Computed values

Formula  Space group  Case  Method  Remark  Result
amorphous InGaZnO_x (In/Ga/Zn molar ratio 3/1/1)  -  O atom (of a hydroxyl; neighbours In at 2.12 Å (which has 6 O), In at 2.28 Å (5 O); H at 0.984 Å; 0.98 Å from the defect) at interstitial H (charge -1; as a hydroxyl; nearest metals Ga at 2.4 Å, In at 2.5 Å, In at 2.6 Å, Ga at 2.9 Å and In at 3.1 Å)  r2SCAN ΔSCF  a learned potential made the glass; it may ionize in a larger cell; metals trap two of the electrons, and in HSE06 such forms are almost never as stable as charge +1; includes a lasting rearrangement of the glass; without the cell's charged background, about 0.2 eV higher per unit of positive charge  oxygen 1s core-level binding energy minus its mean value in the film without defects 0.21 eV
hydroxylated monoclinic (-111) HfO₂ with surface densities of 2.3 × 10¹⁴ cm⁻² terminal OH, 2.3 × 10¹⁴ cm⁻² bridging OH and 2.3 × 10¹⁴ cm⁻² H₂O  -  O atom (in C4H10AlO; bonded to C and Al, and to Hf of the surface) of the adsorbed product of the step O-H* + AlMe2(OiPr) → O-AlMe(OiPr)* + CH4, θ = 0.76 nm⁻²  r2SCAN ΔSCF on r2SCAN+rVV10 geometries  not checked against measurements; the product may have lower forms  O 1s core-level shift (CLS) referenced to the O with bonded neighbors C and Al in the free Me2Al(OiPr) molecule -0.26 eV; initial-state part of the O 1s shift (relative to O bonded to C and Al in gaseous AlMe2(OiPr)) 0.97 eV; final-state (screening) part of the O 1s shift (relative to O bonded to C and Al in gaseous AlMe2(OiPr)) -1.23 eV
amorphous Ga-Zn oxide (Ga:Zn = 1:2)  -  O atom (neighbours Zn at 1.86 Å (which has 3 O), Zn at 1.95 Å (4 O), Zn at 1.96 Å (4 O), Zn at 2.08 Å (4 O)), defect-free, quenched sample 6  LAK ΔSCF on r2SCAN geometries  not checked against measurements; a learned potential made the glass  oxygen 1s core-level binding energy minus its mean value in the film without defects -0.22 eV
amorphous In-Zn oxide (In:Zn = 2:1)  -  O atom (neighbours Zn at 1.97 Å (which has 3 O), In at 2.15 Å (6 O), In at 2.15 Å (6 O), In at 2.31 Å (6 O); 2.7 Å from the defect) at interstitial H (charge -1; as H on metal; nearest metals Zn at 1.7 Å, In at 2.1 Å, In at 2.2 Å, In at 3.0 Å and In at 3.0 Å)  LAK ΔSCF on r2SCAN geometries  not checked against measurements; a learned potential made the glass; usually not the lowest form at this charge; without the cell's charged background, about 0.2 eV higher per unit of positive charge  oxygen 1s core-level binding energy minus its mean value in the film without defects -0.12 eV
amorphous Ga-Zn mixed oxide with a molar Ga-to-Zn ratio of 1:5  -  O atom (neighbours Zn at 1.95 Å (which has 4 O), Zn at 1.96 Å (4 O), Zn at 2.01 Å (4 O), Zn at 2.07 Å (4 O)), non-defective cell, melt-quench realization 6  r2SCAN ΔSCF  not checked against measurements; a learned potential made the glass  oxygen 1s core-level binding energy minus its mean value in the film without defects -0.07 eV
amorphous InGaZnO_x (In/Ga/Zn molar ratio 1/1/4)  -  O atom (neighbours Zn at 1.96 Å (which has 4 O), Zn at 1.99 Å (3 O), In at 2.11 Å (5 O), In at 2.46 Å (6 O); 3.05 Å from the defect) at interstitial H (charge -1; as H on metal; nearest metals Zn at 1.6 Å, Zn at 1.7 Å, Ga at 3.0 Å, Ga at 3.1 Å and Zn at 3.6 Å)  r2SCAN ΔSCF  not checked against measurements; a learned potential made the glass; usually not the lowest form at this charge; without the cell's charged background, about 0.2 eV higher per unit of positive charge  oxygen 1s core-level binding energy minus its mean value in the film without defects -0.27 eV
ZrO2/SiO2 on Si(001)  -  O atom (bonded to 2 Si at 1.63 to 1.64 Å with an angle of 166°; 2.8 Å from the defect's centre; 2.8 Å into the amorphous SiO2 from the Si/SiO2 interface at the channel's upper face) at interstitial H (charge 0; spin moment 1 μB; 1.3 Å into the amorphous SiO2 from the Si/SiO2 interface at the channel's upper face) in a stack  HSE06 ΔSCF  atoms' shifts narrowly missed their lab check; one small model of the interface; the mean of any spin-split line  shift in the oxygen 1s binding energy from its average in the interior of the amorphous SiO₂ on the channel's upper face in the structure without the defect -0.04 eV
amorphous InGaZnO_x (In/Ga/Zn molar ratio 1/4/1)  -  hydroxyl's O at an O vacancy holding two H (charge +2)  LAK ΔSCF on r2SCAN geometries  a learned potential made the glass; without the cell's charged background, about 0.2 eV higher per unit of positive charge; some sites aren't minima in HSE06; some sites include a lasting rearrangement of the glass  O 1s XPS binding-energy shift from the element's mean in the defect-free film (9-site average) 1.54 eV; O 1s BE shift vs. the defect-free film's O mean (lowest of 9 sites) 1.01 eV; XPS binding-energy shift of O 1s from the oxygen average in the defect-free film (highest value among 9 sites) 1.97 eV
HfO2/SiO2 on Si(001)  -  O atom (bonded to 2 Si at 1.61 to 1.65 Å with an angle of 135°; 2.6 Å from the defect's centre; 0.6 Å into the Si from the Si/SiO2 interface at the channel's upper face) at interstitial O (charge 0; 1.4 Å into the amorphous SiO2 from the Si/SiO2 interface at the channel's upper face) in a stack  r2SCAN ΔSCF on HSE06 geometries  atoms' shifts narrowly missed their lab check; one small model of the interface; atoms move off their sites  O 1s chemical shift relative to the same atom in the absence of the defect -0.68 eV
4H-SiC  -  complex of a substitutional Sc impurity at the Si site and an O interstitial, 4H polytype, charge -3, on the Si site with 4 C at 1.88 to 1.89 Å, atom: O with 3 Si at 1.76 to 1.78 Å, 1 Sc at 1.98 Å and 2 C at 2.29 Å, part of the defect  HSE06 ΔSCF on r2SCAN geometries  such values missed their lab check  O 1s BE shift referenced to the oxygen-on-carbon defect with charge +2 -5.28 eV
amorphous In-Zn mixed oxide with a molar In-to-Zn ratio of 5:1  -  O atom (of a hydroxyl; neighbours Zn at 2.04 Å (which has 5 O), In at 2.23 Å (5 O), In at 2.36 Å (6 O); H at 0.992 Å; 0.99 Å from the defect) at interstitial H (charge +1; as a hydroxyl; nearest metals Zn at 2.4 Å, In at 2.6 Å, Zn at 2.7 Å, In at 2.7 Å and In at 2.8 Å)  LAK ΔSCF on r2SCAN geometries  a learned potential made the glass; without the cell's charged background, about 0.2 eV higher per unit of positive charge  oxygen 1s core-level binding energy minus its mean value in the film without defects 1.71 eV
hexagonal La₂O₃  P-3m1  complex of a substitutional Hf impurity at the La site and a H interstitial, charge 0, on the O site with 4 La at 2.37 to 2.45 Å, atom: O with 1 Hf at 2.18 Å and 4 La at 2.67 to 2.79 Å, 2.2 Å from the defect  r2SCAN ΔSCF  such values missed their lab check  O 1s core-level shift relative to the same site in the perfect crystal 0.47 eV; O 1s binding energy minus its site-averaged value in the defect-free lattice 0.21 eV; initial-state contribution to the O 1s core-level shift relative to the same site in the perfect crystal 0.33 eV; core-hole screening component of the oxygen 1s XPS chemical shift vs. the same crystallographic site in the defect-free crystal 0.14 eV